coherent rutile TiO$_{2}$/SnO$_{2}$ multilayer with periodic (110) stacking, 1/3 cation-layer stacking, stress-free, Pm symmetry by r²SCAN+rVV10 (remark: not checked against measurements) => share of O in the valence band edge 1, share of Sn in the conduction band edge 0.47, share of O in the conduction band edge 0.38, share of Ti in the conduction band edge 0.16
amorphous SiO2 with 4.1 OH per nm², reaction [C6H5N]H* + MoO2Cl2 → [C6H5N]MoO2Cl* + HCl at a full inhibitor layer of aniline (bound by aniline + OH* → C6H6N* + H2O; 3.4 per nm²), 1.45 nm² cell by r²SCAN+rVV10 (remark: one patch of a glass that a learned potential made; the slab has a lower form) => Bader charge of the reacting N atom at the transition state -1.64 e, Bader charge of the reacting H atom at the transition state 0.41 e, Bader charge of the reacting Mo atom at the transition state 2.50 e, Bader charge of the reacting Cl atom at the transition state -0.49 e
polar orthorhombic (Pca21) HfO2 with Y on 6.25% of the cation sites, Ce on 3.12% of the cation sites and compensating vacancies on 1.56% of the O sites, stress-free, one quasi-random Hf29Y2CeO63 cell, lowest unconstrained path found for polarization reversal in 32 formula units by HSE06 on r²SCAN+rVV10 geometries (remark: not checked against measurements; the saddle is unconfirmed; may be too low) => switching barrier 46.2 meV per formula unit
amorphous In-Ga-Zn oxide (In:Ga:Zn = 1:2:1), 12 non-hydroxyl O atoms (those within 4 Å of the defect) at interstitial H (charge +1; as a hydroxyl; nearest metals Ga at 2.4 Å, In at 2.6 Å, In at 2.7 Å, In at 2.9 Å and In at 3.0 Å) by r²SCAN (remark: not checked against measurements; a learned potential made the glass; without the cell's charged background, about 0.2 eV higher per unit of positive charge) => mean initial-state O 1s binding-energy shift (relative to the same atoms without the defect) 0.05 eV
wurtzite AlN in P63mc, O on N's site next to a vacancy of Al, charge 0, spin 1, about Cs symmetry, nucleus: Al with 4 N at 1.83 to 1.92 Å, 4.54 Å from the atom with the most spin by r²SCAN on HSE06 geometries => quadrupole coupling eQVzz/h of ²⁷Al -5.71 MHz, net spin on the atom (in its Voronoi cell) 0.002 electrons
4H-carborundum, carbon vacancy (V$_\text{C}$), lowest-energy structure taken separately for each charge by DD-r²SCAN (remark: not checked against measurements) => relaxation volume (charge +1, Fermi level at the valence band top) -1.0 Å³, relaxation volume (charge +1, Fermi level at the conduction band bottom) -0.6 Å³, slope of the formation energy with tensile biaxial strain in the (001) plane (charge +1, Fermi level at the valence band top) 23 meV/%, slope of the formation energy with tensile strain under uniaxial stress along [100] (charge +1, Fermi level at the valence band top, minimum over orientations) -15 meV/%, slope of the formation energy with tensile strain under uniaxial stress along [100] (charge +1, Fermi level at the valence band top, maximum over orientations) 58 meV/%
CH$_{3}$OH adsorbed on the Al/Ir termination of IrAl(110) by rev-vdW-DF2 => zero-point energy change on adsorption 0.05 eV, net Bader charge on the adsorbate -0.10 e, work function change on adsorption (one adsorbate per 1.02 nm²) -0.89 eV, highest harmonic wavenumber of the adsorbate 3471 cm-1
gas-phase reaction Al(OMe)3 → AlH(OMe)2 + HCHO by PBE0-D3(BJ) (remark: not checked against measurements) => reaction enthalpy at 298 K 214.5 kJ/mol, reaction entropy at 298 K and 1 bar 161 J/(mol K)